Calculated properties

According to transition-state theory on r2SCAN+rVV10, the reaction [C2H5O]* + Hf(NEtMe)4 → NEtMe* + [C2H5O]Hf(NEtMe)3 (Hf(NEtMe)4 = tetrakis(ethylmethylamido)hafnium) at a full inhibitor layer of ethanol (bound by EtOH + OH* → C2H5O* + H2O; 5.9 per nm²), less one molecule per cell, on amorphous HfO2 with 6.7 OH/nm² (1.19 nm² periodic slab, gas held at 10 Pa) (remark: not checked against measurements; crowded by its periodic images; from a constrained structure, not a true saddle; one patch of a glass that a learned potential made; the separated products may be too high; with estimated vibrations) has a log10 of the site-normalized net reaction rate in s⁻¹ at 150 °C, with competing channels neglected of -18.2, a log10 of the site-normalized net reaction rate in s⁻¹ at 250 °C, with competing channels neglected of -15.6 and a log10 of the site-normalized net reaction rate in s⁻¹ at 350 °C, with competing channels neglected of -13.8.

At the transition-state theory on optB88-vdW//r2SCAN+rVV10 level, the reaction RuO4 → RuO3* + O* at a full inhibitor layer of butanethiol (bound by BuSH → C4H9S* + ½ H2; 6.1 per nm²) on bare copper(111) (1.48 nm² periodic slab, gas held at 10 Pa) (remark: not checked against measurements; from a constrained structure, not a true saddle; includes a rearrangement of the surface; the adsorbed precursor is ionized, so this holds only at about one per cell; the inhibitors move aside, over an unknown barrier; the top may be a constrained point on the way into the layer; the top of the way in, as none of the reaction's own was located; with estimated vibrations) shows a log10 of the site-normalized net reaction rate in s⁻¹ at 350 °C, with competing channels neglected of -4.1.

According to transition-state theory on optB88-vdW//r2SCAN+rVV10, the reaction Si-H* + HfCp(NMe2)3 → Si-NMe2* + HfH(C5H5)(NMe2)2 (HfCp(NMe2)3 = (cyclopentadienyl)tris(dimethylamido)hafnium) on 2×1 reconstruction of the Si0.5Ge0.5 (100) surface terminated with one hydrogen per dimerized atom (1.22 nm² periodic slab, gas held at 10 Pa) (remark: r2SCAN+rVV10 missed its lab check on sticking probabilities; one random arrangement of the alloy; with estimated vibrations) has a log10 of the site-normalized net reaction rate in s⁻¹ at 150 °C, with competing channels neglected of -4.4, a log10 of the site-normalized net reaction rate in s⁻¹ at 250 °C, with competing channels neglected of -4.0, a log10 of the site-normalized net reaction rate in s⁻¹ at 350 °C, with competing channels neglected of -3.8 and a log10 of the site-normalized net reaction rate in s⁻¹ at 450 °C, with competing channels neglected of -3.6.

According to transition-state theory on r2SCAN+rVV10, the reaction O-H* + Zr(NMe2)4 → O-Zr(NMe2)3* + HNMe2 (Zr(NMe2)4 = tetrakis(dimethylamido)zirconium) on native-oxide model for ruthenium consisting of a disordered RuO2 layer on Ru(0001) with 3.8 OH per square nanometre (1.57 nm² periodic slab, gas held at 10 Pa) (remark: this method missed its lab check on sticking probabilities; includes a change of the surface's moments; includes a rearrangement of the surface; one patch of a glass that a learned potential made) has a log10 of the site-normalized net reaction rate in s⁻¹ at 150 °C, with competing channels neglected of 3.7, a log10 of the site-normalized net reaction rate in s⁻¹ at 250 °C, with competing channels neglected of 4.1, a log10 of the site-normalized net reaction rate in s⁻¹ at 350 °C, with competing channels neglected of 4.1 and a log10 of the site-normalized net reaction rate in s⁻¹ at 450 °C, with competing channels neglected of 4.1.

According to transition-state theory on rev-vdW-DF2//r2SCAN+rVV10, the reaction [C6H6N]* + Ru(acac)2(CO)2 → [C6H6N]Ru(acac)2(CO)* + CO (Ru(acac)2(CO)2 = bis(acetylacetonato)dicarbonylruthenium) at a full inhibitor layer of aniline (bound by aniline → C6H6N* + ½ H2; 4.5 per nm²), less one molecule per cell, on bare TiN(100) (1.78 nm² cell, gas at 10 Pa) (remark: not checked against measurements; with estimated vibrations) has a log10 of the site-normalized net reaction rate in s⁻¹ at 150 °C, with competing channels neglected of -31.3, a log10 of the site-normalized net reaction rate in s⁻¹ at 250 °C, with competing channels neglected of -26.4 and a log10 of the site-normalized net reaction rate in s⁻¹ at 350 °C, with competing channels neglected of -22.9.

According to transition-state theory on r2SCAN+rVV10, the reaction MoF6 → MoF4* + F* + F* at a full inhibitor layer of ethanol (bound by EtOH → C2H5O* + ½ H2; 5.9 per nm²) on bare molybdenum(110) (1.54 nm² periodic slab, gas held at 10 Pa) (remark: not checked against measurements; an upper limit; the adsorbed precursor is ionized, so this holds only at about one per cell; the inhibitors move aside, over an unknown barrier; with estimated vibrations) has a log10 of the site-normalized net reaction rate in s⁻¹ at 250 °C, with competing channels neglected of 4.2, a log10 of the site-normalized net reaction rate in s⁻¹ at 400 °C, with competing channels neglected of 4.1 and a log10 of the site-normalized net reaction rate in s⁻¹ at 550 °C, with competing channels neglected of 4.1.

At the transition-state theory on rev-vdW-DF2//r2SCAN+rVV10 level, the reaction [C5H7O2]* + Ru(C6H6)(chd) → [C5H7O2]Ru(C6H6)* + chd (Ru(C6H6)(chd) = (benzene)(1,3-cyclohexadiene)ruthenium) at a full inhibitor layer of acetylacetone (enol) (bound by Hacac + NH2* → C5H7O2* + NH3; 3.4 per nm²) on NH2/NH-terminated amorphous Si3N4 (4.3 NH2/nm², 4.3 NH/nm²) (1.16 nm² periodic slab, gas held at 10 Pa) (remark: not checked against measurements; from a constrained structure, not a true saddle; its edge-sharing tetrahedra may be unusually reactive; one patch of a glass that a learned potential made; the products lie above the transition state; the slab has a lower form; with estimated vibrations) shows a log10 of the site-normalized net reaction rate in s⁻¹ at 150 °C, with competing channels neglected of -28.8, a log10 of the site-normalized net reaction rate in s⁻¹ at 250 °C, with competing channels neglected of -22.7 and a log10 of the site-normalized net reaction rate in s⁻¹ at 350 °C, with competing channels neglected of -18.8.

At the transition-state theory on HSE06-D3(BJ)//r2SCAN+rVV10 level, the reaction C8H11O2Si* + H2 → C8H12O2Si + H* at a full inhibitor layer of trimethoxy(phenyl)silane (bound by SiPh(OMe)3 + H* → SiC8H11O2* + CH4O; 1.8 per nm²) on amorphous Al2O3 with 7.2 OH/nm² (1.11 nm² periodic slab, gas held at 10 Pa) (remark: r2SCAN+rVV10 missed its lab check on layers' densities and losses; a higher saddle may lie on the way; one patch of a glass that a learned potential made; the slab has a lower form) shows a log10 of the site-normalized net reaction rate in s⁻¹ at 150 °C, with competing channels neglected of -21.0, a log10 of the site-normalized net reaction rate in s⁻¹ at 250 °C, with competing channels neglected of -16.6, a log10 of the site-normalized net reaction rate in s⁻¹ at 350 °C, with competing channels neglected of -13.7 and a log10 of the site-normalized net reaction rate in s⁻¹ at 450 °C, with competing channels neglected of -11.5.

According to transition-state theory on r2SCAN+rVV10, the reaction Ru(tmm)(CO)3 → Ru(tmm)(CO)2* + CO* (Ru(tmm)(CO)3 = tricarbonyl(trimethylenemethane)ruthenium) at a full inhibitor layer of pyridine (bound by pyridine → C5H4N* + ½ H2; 4.2 per nm²), less one molecule per cell, on bare platinum(111) (1.67 nm² periodic slab, gas held at 10 Pa) (remark: not checked against measurements; from a constrained structure, not a true saddle; the inhibitors move aside, over an unknown barrier; the product can fall back, so it assumes a further step that takes 1 s; the top may be a constrained point on the way into the layer; with estimated vibrations) has a log10 of the site-normalized net reaction rate in s⁻¹ at 150 °C, with competing channels neglected of 0.1, a log10 of the site-normalized net reaction rate in s⁻¹ at 250 °C, with competing channels neglected of -0.5 and a log10 of the site-normalized net reaction rate in s⁻¹ at 350 °C, with competing channels neglected of -2.2.

According to transition-state theory on HSE06-D3(BJ)//r2SCAN+rVV10, the reaction O-H* + HfCp(NMe2)3 → O-Hf(C5H5)(NMe2)2* + HNMe2 (HfCp(NMe2)3 = (cyclopentadienyl)tris(dimethylamido)hafnium) on amorphous InGaZnO4 with 6.9 OH per nm² (1.16 nm² cell, gas at 10 Pa) (remark: r2SCAN+rVV10 missed its lab check on sticking probabilities; a lower path may exist; one patch of a glass that a learned potential made; the slab has a lower form; with estimated vibrations) has a log10 of the site-normalized net reaction rate in s⁻¹ at 150 °C, with competing channels neglected of 1.0, a log10 of the site-normalized net reaction rate in s⁻¹ at 250 °C, with competing channels neglected of 3.2, a log10 of the site-normalized net reaction rate in s⁻¹ at 350 °C, with competing channels neglected of 4.0 and a log10 of the site-normalized net reaction rate in s⁻¹ at 450 °C, with competing channels neglected of 3.5.

According to transition-state theory on rev-vdW-DF2//r2SCAN+rVV10, the reaction Mo(NMe2)3* + H2 → MoH(NMe2)2* + HNMe2 on Cu2O(100) with 5.6 bridging OH per nm² (a model of copper's native oxide), carrying the product of O-H* + Mo(NMe2)4 → O-Mo(NMe2)3* + HNMe2 (1.43 nm² periodic slab, gas held at 10 Pa) (remark: not checked against measurements; a structure isn't fully relaxed; its electronic state is in doubt) has a log10 of the site-normalized net reaction rate in s⁻¹ at 150 °C, with competing channels neglected of -10.6, a log10 of the site-normalized net reaction rate in s⁻¹ at 250 °C, with competing channels neglected of -8.2, a log10 of the site-normalized net reaction rate in s⁻¹ at 350 °C, with competing channels neglected of -6.6 and a log10 of the site-normalized net reaction rate in s⁻¹ at 450 °C, with competing channels neglected of -5.4.

According to transition-state theory on optB88-vdW//r2SCAN+rVV10, the reaction Hf(NMe2)4 → C8H23HfN4* + H* (by C-H scission; Hf(NMe2)4 = tetrakis(dimethylamido)hafnium) at a full inhibitor layer of acetone (bound by acetone → C3H5O* + ½ H2; 4.7 per nm²), less one molecule per cell, on bare tungsten(110) (1.48 nm² periodic slab, gas held at 10 Pa) (remark: not checked against measurements; assumes that the H is carried off; with estimated vibrations) has a log10 of the site-normalized net reaction rate in s⁻¹ at 150 °C, with competing channels neglected of -2.6, a log10 of the site-normalized net reaction rate in s⁻¹ at 250 °C, with competing channels neglected of -3.4 and a log10 of the site-normalized net reaction rate in s⁻¹ at 350 °C, with competing channels neglected of -3.9.

According to transition-state theory on rev-vdW-DF2//r2SCAN+rVV10, the reaction Hf(NMe2)4 → C8H23HfN4* + H* (by C-H scission; Hf(NMe2)4 = tetrakis(dimethylamido)hafnium) at a full inhibitor layer of butanethiol (bound by BuSH → C4H9S* + ½ H2; 6.5 per nm²), less one molecule per cell, on bare NiAl(110) (0.92 nm² cell, gas at 10 Pa) (remark: not checked against measurements; a lower path may exist; a surface atom is drawn up, over an unknown barrier; from a constrained structure, not a true saddle; the final products' energy is unknown; the reference layer relaxed to a lower form; with estimated vibrations) has a log10 of the site-normalized net reaction rate in s⁻¹ at 150 °C, with competing channels neglected of -53.1, a log10 of the site-normalized net reaction rate in s⁻¹ at 250 °C, with competing channels neglected of -44.2 and a log10 of the site-normalized net reaction rate in s⁻¹ at 350 °C, with competing channels neglected of -38.2.

At the transition-state theory on r2SCAN+rVV10 level, the reaction O-H* + Ru(cymene)(chd) → O-Ru(cymene)(chd·H)* (Ru(cymene)(chd) = (1,3-cyclohexadiene)(p-cymene)ruthenium) on wurtzite CoO(0001) with 5.7 bridging OH per nm² (a model of cobalt's native oxide) (1.40 nm² cell, gas at 10 Pa) (remark: this method missed its lab check on sticking probabilities; a lower path may exist; the product can fall back, so it assumes a further step that takes 1 s) shows a log10 of the site-normalized net reaction rate in s⁻¹ at 150 °C, with competing channels neglected of -5.6, a log10 of the site-normalized net reaction rate in s⁻¹ at 250 °C, with competing channels neglected of -7.6, a log10 of the site-normalized net reaction rate in s⁻¹ at 350 °C, with competing channels neglected of -8.9 and a log10 of the site-normalized net reaction rate in s⁻¹ at 450 °C, with competing channels neglected of -9.9.

At the transition-state theory on rev-vdW-DF2//r2SCAN+rVV10 level, the reaction Hf(NMe2)4 → C8H23HfN4* + H* (by C-H scission; Hf(NMe2)4 = tetrakis(dimethylamido)hafnium) at a full inhibitor layer of aniline (bound by aniline → C6H6N* + H*; 2.7 per nm²), less one molecule per cell, on bare NiSi(010) slab cut from the Pnma cell with b as its shortest edge (1.13 nm² periodic slab, gas held at 10 Pa) (remark: not checked against measurements; an unconfirmed saddle; assumes that the H is carried off; the slab has a lower form; with estimated vibrations) shows a log10 of the site-normalized net reaction rate in s⁻¹ at 150 °C, with competing channels neglected of -12.4, a log10 of the site-normalized net reaction rate in s⁻¹ at 250 °C, with competing channels neglected of -11.6 and a log10 of the site-normalized net reaction rate in s⁻¹ at 350 °C, with competing channels neglected of -11.1.

According to transition-state theory on HSE06-D3(BJ)//r2SCAN+rVV10, the reaction Si-H* + MoOCl4 → Si-MoOCl3* + HCl on H–Si(110) (every top-layer Si singly H-terminated) (1.25 nm² periodic slab, gas held at 10 Pa) (remark: r2SCAN+rVV10 missed its lab check on sticking probabilities; a lower path may exist; a spin crossing wasn't calculated; an electron probably moves on adsorption; its electronic state is in doubt) has a log10 of the site-normalized net reaction rate in s⁻¹ at 150 °C, with competing channels neglected of -2.5, a log10 of the site-normalized net reaction rate in s⁻¹ at 250 °C, with competing channels neglected of -1.5, a log10 of the site-normalized net reaction rate in s⁻¹ at 350 °C, with competing channels neglected of -0.8 and a log10 of the site-normalized net reaction rate in s⁻¹ at 450 °C, with competing channels neglected of -0.2.

At the transition-state theory on HSE06-D3(BJ)//r2SCAN+rVV10 level, the reaction O-H* + MoO2Cl2 → O-MoO2Cl* + HCl at a full inhibitor layer of ethanol (bound by EtOH + OH* → C2H5O* + H2O; 3.4 per nm²), less one molecule per cell, on amorphous MoO3, OH coverage 4.1 nm⁻² (native MoOx model) (1.46 nm² periodic slab, gas held at 10 Pa) (remark: not checked against measurements; a structure isn't fully relaxed; from a constrained structure, not a true saddle; one patch of a glass that a learned potential made; with estimated vibrations) shows a log10 of the site-normalized net reaction rate in s⁻¹ at 250 °C, with competing channels neglected of -2.0, a log10 of the site-normalized net reaction rate in s⁻¹ at 400 °C, with competing channels neglected of -1.8 and a log10 of the site-normalized net reaction rate in s⁻¹ at 550 °C, with competing channels neglected of -1.6.

At the transition-state theory on optB88-vdW//r2SCAN+rVV10 level, the reaction [C4H7O]* + HfI4 → I* + [C4H7O]HfI3* at a full inhibitor layer of butanal (bound by butanal → C4H7O* + ½ H2; 3.8 per nm²) on bare Ru(0001) (1.57 nm² cell, gas at 10 Pa) (remark: not checked against measurements; from a constrained structure, not a true saddle; the product can fall back, so it assumes a further step that takes 1 s; the top may be a constrained point on the way into the layer; with estimated vibrations) shows a log10 of the site-normalized net reaction rate in s⁻¹ at 250 °C, with competing channels neglected of 1.0.

At the transition-state theory on rev-vdW-DF2//r2SCAN+rVV10 level, the reaction O-H* + MoO2Cl2 → O-MoO2Cl* + HCl at a full inhibitor layer of 3-hexyne (bound by hexyne + H* → C6H11*; 2.7 per nm²), less one molecule per cell, on amorphous WO3, OH coverage 4.1 nm⁻² (native WOx model) (1.46 nm² periodic slab, gas held at 10 Pa) (remark: not checked against measurements; one patch of a glass that a learned potential made; the top may be a constrained point on the way into the layer; with estimated vibrations) shows a log10 of the site-normalized net reaction rate in s⁻¹ at 250 °C, with competing channels neglected of -1.4, a log10 of the site-normalized net reaction rate in s⁻¹ at 400 °C, with competing channels neglected of -1.2 and a log10 of the site-normalized net reaction rate in s⁻¹ at 550 °C, with competing channels neglected of -1.1.

At the transition-state theory on optB88-vdW//r2SCAN+rVV10 level, the reaction Ru(tmm)(CO)3 → C7H5O3Ru* + H* (by C-H scission; Ru(tmm)(CO)3 = tricarbonyl(trimethylenemethane)ruthenium) on bare (100) face of TiC (1.21 nm² periodic slab, gas held at 10 Pa) (remark: r2SCAN+rVV10 missed its lab check on sticking probabilities; a lower, reacted state exists; the product can fall back, so it assumes a further step that takes 1 s; with estimated vibrations) shows a log10 of the site-normalized net reaction rate in s⁻¹ at 150 °C, with competing channels neglected of -17.2, a log10 of the site-normalized net reaction rate in s⁻¹ at 250 °C, with competing channels neglected of -16.6, a log10 of the site-normalized net reaction rate in s⁻¹ at 350 °C, with competing channels neglected of -16.6 and a log10 of the site-normalized net reaction rate in s⁻¹ at 450 °C, with competing channels neglected of -16.6.

At the transition-state theory on HSE06-D3(BJ)//r2SCAN+rVV10 level, the reaction Hf(NMe2)4 → Hf(NMe2)3* + NMe2* (Hf(NMe2)4 = tetrakis(dimethylamido)hafnium) at a full inhibitor layer of aniline (bound by aniline + OH* → C6H6N* + H2O; 4.9 per nm²), less one molecule per cell, on hydroxylated (0001) surface of wurtzite ZnO with 5.6 bridging OH groups per nm² (1.44 nm² periodic slab, gas held at 10 Pa) (remark: not checked against measurements; from a constrained structure, not a true saddle; the final products' energy is unknown; the polar slab has an unscreened field; with estimated vibrations) shows a log10 of the site-normalized net reaction rate in s⁻¹ at 150 °C, with competing channels neglected of -49.0, a log10 of the site-normalized net reaction rate in s⁻¹ at 250 °C, with competing channels neglected of -41.0 and a log10 of the site-normalized net reaction rate in s⁻¹ at 350 °C, with competing channels neglected of -35.7.

At the transition-state theory on optB88-vdW//r2SCAN+rVV10 level, the reaction [C9H17N2]* + Ru(tmm)(CO)3 → [C9H17N2]Ru(tmm)(CO)2* + CO (Ru(tmm)(CO)3 = tricarbonyl(trimethylenemethane)ruthenium) at a full inhibitor layer of 1,3-diisopropylimidazol-2-ylidene (bound by IiPr + H* → C9H17N2*; 0.7 per nm²) on methyl-functionalized amorphous SiO2 (model of SiOCH) with 2.8 Si-CH3/nm² and 1.4 OH/nm² (1.45 nm² periodic slab, gas held at 10 Pa) (remark: not checked against measurements; a higher saddle may lie on the way; a product has no bond to the surface, and might desorb; an upper limit; assumes that the by-product leaves freely; from a constrained structure, not a true saddle; one patch of a glass that a learned potential made; the final products' energy is unknown; the slab may have a lower form; with estimated vibrations) shows a log10 of the site-normalized net reaction rate in s⁻¹ at 150 °C, with competing channels neglected of -23.1, a log10 of the site-normalized net reaction rate in s⁻¹ at 250 °C, with competing channels neglected of -18.8 and a log10 of the site-normalized net reaction rate in s⁻¹ at 350 °C, with competing channels neglected of -15.9.

At the transition-state theory on optB88-vdW//r2SCAN+rVV10 level, the reaction Ru(EtCp)(dmpd) → Ru(EtCp)* + dmpd* (Ru(EtCp)(dmpd) = (2,4-dimethylpentadienyl)(ethylcyclopentadienyl)ruthenium) on bare cobalt(0001) (0.84 nm² periodic slab, gas held at 10 Pa) (remark: r2SCAN+rVV10 missed its lab check on sticking probabilities; a lower, reacted state exists; crowded by its periodic images; the product can fall back, so it assumes a further step that takes 1 s; with estimated vibrations) shows a log10 of the site-normalized net reaction rate in s⁻¹ at 150 °C, with competing channels neglected of 4.2, a log10 of the site-normalized net reaction rate in s⁻¹ at 250 °C, with competing channels neglected of 4.0, a log10 of the site-normalized net reaction rate in s⁻¹ at 350 °C, with competing channels neglected of 2.6 and a log10 of the site-normalized net reaction rate in s⁻¹ at 450 °C, with competing channels neglected of 0.2.

According to transition-state theory on HSE06-D3(BJ)//r2SCAN+rVV10, the reaction O-H* + Ru(dmbd)(CO)3 → O-Ru(CO)3(dmbd·H)* (Ru(dmbd)(CO)3 = tricarbonyl(2,3-dimethylbutadiene)ruthenium) on hydroxylated rutile SnO2 (110) slab with 4.7 terminal OH/nm² and 4.7 bridging OH/nm² (1.29 nm² periodic slab, gas held at 10 Pa) (remark: r2SCAN+rVV10 missed its lab check on sticking probabilities; other bonds change too; sensitive to the slab's thickness; the product can fall back, so it assumes a further step that takes 1 s; the saddle may be that of another motion; with estimated vibrations) has a log10 of the site-normalized net reaction rate in s⁻¹ at 150 °C, with competing channels neglected of -11.7, a log10 of the site-normalized net reaction rate in s⁻¹ at 250 °C, with competing channels neglected of -12.3, a log10 of the site-normalized net reaction rate in s⁻¹ at 350 °C, with competing channels neglected of -12.8 and a log10 of the site-normalized net reaction rate in s⁻¹ at 450 °C, with competing channels neglected of -13.0.